PBEsol+D3(BJ) predicts that Sr3AlO (Pm-3m) has a volume of 25.7 Å³/atom. DFT-PBEsol gives hexagonal AgAuAl2O4 (P-6m2, #187) (1 + 1 superlattice) an electron effective mass m* of 0.54 mₑ. HSEsol predicts that tetragonal NbAu2 (I4/mmm, #139) has a calculated band gap of 0.00 eV. DFT (r2SCAN) gives BaMgAsBr (P4/nmm) (-2% biaxial strain in the (110) plane) a relative change in the (110) interplanar spacing of 1.109 %. DFT-PBEsol predicts that trigonal BeZn5Se6 (P3m1, #156) has an electron effective mass m* of 0.12 mₑ. AM05 gives orthorhombic SrAgGa (Imm2, #44) an average DOS within approximately ±0.2 eV of the Fermi level of 0.494 states/eV per atom. DFT-PBEsol predicts that orthorhombic Cs2CuAuO4 (Amm2, #38) (remark: doubtful) has an electron effective mass m* of 2.13 mₑ. r2SCAN+rVV10 predicts that trigonal ordered Cd0.5Hg0.5Se0.75Te0.25 (P3m1, #156) has a volume of 30.2 Å³/atom. DFT (LDA) gives tetragonal Ni2CuIn (P4/mmm, #123) (on the lattice of Pd2CuIn) an average DOS within approximately ±0.2 eV of the Fermi level of 0.402 states/eV per atom, an average electron speed at the Fermi level of 3.847 10⁵ m/s and a largest atomic spin magnetic moment of 0.000 μB. DFT-PBEsol gives tetragonal La2MgZnN (P4/mmm, #123) (at 4.5 GPa) a dilatation ΔV/V of -5.451 %. HSE03+SOC gives monoclinic Sn3HfO8 (C2/m, #12) a calculated band gap of 3.52 eV. r2SCAN+rVV10 predicts that trigonal Sr3Ti2ZrO9 (P-3m1, #164) has a directional harmonic mean hole mass ⟨1/mh*⟩⁻¹ of 1.202 mₑ.